Simulation summary

chalcopyrite MgSnAs2, electrons in the conduction band by HSE06 + SOC -> Seebeck coefficient at 300 K (doping 1e+18 per cm³) -204 μV/K, Seebeck coefficient at 300 K (doping 1e+19 per cm³) -67 μV/K
Sr6CoRu2O12 in C2/m, T = 300 K by r2SCAN+U -> frequency below which heat is carried in 100 nm grains (50%) 69 cm-1, frequency below which heat is carried in 100 nm grains (90%) 341 cm-1
rhombohedral LAO in R-3c by r²SCAN -> rms displacement along one axis at 0 K (La) 0.032 Å, rms displacement along one axis at 0 K (Al) 0.041 Å, rms displacement along one axis at 0 K (O) 0.055 Å
C15 Laves phase BaPd2 in Fd-3m by r²SCAN -> vibrational free energy (50 K) 18 meV/atom, vibrational free energy (100 K) 10 meV/atom, vibrational free energy (200 K) -19 meV/atom, vibrational free energy (298 K) -59 meV/atom, vibrational free energy (600 K) -229 meV/atom, vibrational free energy (1000 K) -515 meV/atom
Cs2CO3 in P21/c by r²SCAN -> rms displacement at 298 K (Cs, a) 0.169 Å, rms displacement at 298 K (Cs, b) 0.163 Å, rms displacement at 298 K (Cs, c) 0.177 Å, rms displacement at 298 K (C, a) 0.148 Å, rms displacement at 298 K (C, b) 0.139 Å, rms displacement at 298 K (C, c) 0.168 Å
Hg1201 (Ba2CuHgO4) in P4/mmm by r²SCAN -> vibrational free energy (50 K) 43 meV/atom, vibrational free energy (100 K) 39 meV/atom, vibrational free energy (200 K) 22 meV/atom, vibrational free energy (298 K) -6 meV/atom, vibrational free energy (600 K) -129 meV/atom, vibrational free energy (1000 K) -350 meV/atom
Mg3Si2O5(OH)4 in P31m, holes by HSE06 + SOC -> Seebeck coefficient at 300 K (doping 1e+18 per cm³) 749 μV/K, Seebeck coefficient at 300 K (doping 1e+19 per cm³) 551 μV/K, Seebeck coefficient at 300 K (doping 1e+20 per cm³) 354 μV/K, Seebeck coefficient at 300 K (doping 1e+21 per cm³) 162 μV/K
MnCr2GeSe6 in R3 by HSE06 -> electronic permittivity 14.9, refractive index 3.86, birefringence 0.016, reflectance below the gap 0.346, electronic polarisability 41.1 Å³ per formula unit